At the scalar-relativistic CCSD(T) level, an isolated neutral Ti–Ru atom pair (ΔE = E_pair − ΣE_atom, lowest electronic state identified) (remark: not checked against measurements) shows a potential energy of interaction with the atoms 0.3 Å apart of 6645.8 eV, a potential energy of interaction with the atoms 0.35 Å apart of 4443.8 eV, a potential energy of interaction with the atoms 0.4 Å apart of 3095.1 eV, a potential energy of interaction with the atoms 0.45 Å apart of 2226.0 eV, a potential energy of interaction with the atoms 0.5 Å apart of 1637.6 eV and a potential energy of interaction with the atoms 0.6 Å apart of 933.7 eV. At the rev-vdW-DF2//r2SCAN+rVV10 level, the reaction Ru(cymene)(chd) → C16H21Ru* + H* (by C-H scission; Ru(cymene)(chd) = (1,3-cyclohexadiene)(p-cymene)ruthenium) at a full inhibitor layer of butanethiol (bound by BuSH → C4H9S* + ½ H2; 5.7 per nm²), less one molecule per cell, on clean Ru(0001) (lateral cell area: 1.57 nm²) (remark: not checked against measurements; an unconfirmed saddle) shows a TS energy relative to separated reactants of 0.81 eV, an ETS − EIS, with the adsorbed state as initial state (IS) of 1.53 eV and an increase in TS energy caused by the inhibitor, relative to the uninhibited surface, each at its best site of 2.64 eV. According to DFT (LDA), scandium-doped Hf₀.₅Zr₀.₅O₂ in the polar Pca2_1 phase, Sc on 6.25% of cation sites with compensating V_O on 1.56% of O sites (in-plane lattice fixed to the polar phase's (001) plane at -2% biaxial strain, most stable orientation of this phase, one Hf₁₅Zr₁₅Sc₂O₆₃ special quasirandom structure) (remark: not checked against measurements) has a min(apc, bpc, cpc) of 4.896 Å, an intermediate pseudocubic lattice parameter of 5.083 Å and a longest edge of the pseudocubic cell of 5.212 Å. At the r2SCAN+rVV10 level, the band of the twist of CH2 bonded to C and N (3 modes per cell) at the reacting site after the step N-H* + Hf(NEtMe)4 → N-Hf(NEtMe)3* + HNEtMe on alpha-cristobalite SiO₂ (101) surface carrying 4.9 × 10¹⁴ NH₂/cm² (lateral cell size 1.6 nm²) (remark: such values missed their lab check in r2SCAN+rVV10; one of several forms of this termination; the product may have lower forms) shows a harmonic wavenumber of the lowest mode in the band of 1296 cm-1, a maximum harmonic wavenumber among the band's modes of 1330 cm-1, a band position in the harmonic approximation with the electric vector perpendicular to the surface of 1328 cm-1 and a harmonic vibrational frequency (E ∥ surface) of 1320 cm-1. At the ωB97X-D3(BJ) level, gaseous MgF2⁻ (doublet, anion of: magnesium difluoride) shows a Mg Hirshfeld charge of 0.01 e, a per-atom F Hirshfeld charge of -0.51 e, a Hirshfeld spin density on Mg of 0.94 and a Hirshfeld spin population on each F atom of 0.03. At the DFT (r2SCAN) level, an O atom (bonded to 1 In and 3 Zn; 3.63 Å from the defect) at an O vacancy holding one H (charge +1; as H on metal; the missing O was bonded to 3 In; nearest metals In at 2.1 Å, In at 2.3 Å, In at 2.6 Å, In at 2.9 Å and In at 3.3 Å) in amorphous indium gallium zinc oxide with an atomic ratio of In:Ga:Zn = 5:1:6 (remark: such values missed their lab check; a learned potential made the glass) shows a C_Q(¹⁷O) of 1.43 MHz and a ηQ of 0.63. According to hybrid DFT (HSE06), Moᵢ in m-hafnium oxide (charge +2, spin 1, about Ci symmetry, nucleus: Mo with 6 O at 2.05 to 2.37 Å and 2 Hf at 2.56 Å, part of the defect and with the most spin) (remark: not checked against measurements; the ground state is unsure) has a ⁹⁵Mo nuclear quadrupole coupling constant of -12.7 MHz and a quadrupolar asymmetry parameter ηQ of 0.17. According to hybrid DFT (HSE06), O vacancy in the vicinity of the a-In₃GaZn₂O₈/a-HfO₂ interface (z = 6.4 Å into a-In₃GaZn₂O₈ (z = 0 at interface 1), bonding neighbors: 1 Ga, 2 In, 1 Zn) (remark: one site in one model; one charge is only metastable; the glass itself may hold the carrier; a lower structure may be missing; this method missed its lab check; includes rebonding) has a mass-weighted distortion ΔQ (+2/0) of 20.7 amu^½ Å. At the RPBE level, one Pt adatom on strained Cu(100) (εxx = εyy = +1.5%) (remark: not checked against measurements) shows a lowest hopping diffusion barrier of 0.950 eV and an energy barrier for the exchange mechanism with a surface atom of 0.570 eV. At the scalar-relativistic ωB97M-V level, an isolated neutral K–Pd atom pair (ΔE = E_pair − ΣE_atom, lowest electronic state identified) (remark: not checked against measurements) shows a potential energy of interaction with the atoms 2 Å apart of 0.526 eV and a potential energy of interaction with the atoms 2.2 Å apart of -0.310 eV. At the LAK + Boltzmann transport with a constant mean free path level, Heusler Rh2CuSn (Fm-3m) (r2SCAN structure) (remark: the same calculation in r2SCAN missed its lab check) shows a 295 K Hall concentration (unsigned, from the mean Hall coefficient) of 1.48 ×10²² cm⁻³ and a μ_Hall/ℓ (T = 295 K, MFP ℓ in nm) of 3.15 cm²/Vs. At the PBEsol on HSE06 geometries level, Ga_{Zn}-N_{O} in IGZO (InGaZnO₄) (P2/m, monoclinic) (Ga and Zn ordered in rows, charge +1, spin 1/2, on the O site with 2 Ga and 2 Zn at a mean 2.03 Å, about Cs symmetry, nucleus: O with 2 Ga at 1.89 to 2.17 Å and 2 Zn at 1.96 to 1.99 Å, 2.79 Å from the atom with the most spin, mean of 2 alike) shows a ¹⁷O A_iso of -8.43 MHz, a uniaxial hyperfine constant b of the oxygen-17 nucleus (A∥ = a + 2b) of -6.72 MHz and a Voronoi atomic spin population ρ of 0.039 electrons. According to r2SCAN+rVV10, Gd,Nb-codoped polar orthorhombic Hf₀.₅Zr₀.₅O₂ (Pca2₁) with 12.5% Gd and 12.5% Nb on the cation sites (cell relaxed to zero stress, single Hf₁₂Zr₁₂Gd₄Nb₄O₆₄ SQS, all units switched together via the tetragonal structure) (remark: not checked against measurements) has a ferroelectric switching energy barrier of 28.1 meV per formula unit, an end-point energy difference of the switching path (final minus initial) at fixed dopant arrangement of -5.7 meV per formula unit and a spontaneous polarisation along c, taken as half the switched charge of 52.6 μC/cm². At the a collision-limit estimate on r2SCAN-D4//PBE0-D3(BJ) level, the gas-phase reaction VOCl3 → VCl3 + O (remark: not checked against measurements) shows a log10 of the upper limit to the high-pressure-limit rate constant (s⁻¹) at 200 °C of -47.2, a log10 of the upper limit to the high-pressure-limit rate constant (s⁻¹) at 300 °C of -35.8 and a log10 of the upper limit to the high-pressure-limit rate constant (s⁻¹) at 400 °C of -27.8. At the transition-state theory on optB88-vdW//r2SCAN+rVV10 level, the reaction Ru(tmm)(CO)3 → C7H5O3Ru* + H* (by C-H scission; Ru(tmm)(CO)3 = tricarbonyl(trimethylenemethane)ruthenium) on clean Mo(110) (A = 1.12 nm², P = 10 Pa) (remark: r2SCAN+rVV10 missed its lab check on sticking probabilities; with estimated vibrations) shows a log10 of the back-reaction rate constant in s⁻¹ at 250 °C of 5.3 and a base-10 logarithm of the reactive sticking coefficient, 250 °C of 0.0. According to r2SCAN-D4//ωB97X-D3(BJ), the gas-phase dissociation Si(nPr)Cl3 → SiCl3 + nPr (remark: not checked against measurements) has a ΔE_diss(0 K) of 3.53 eV.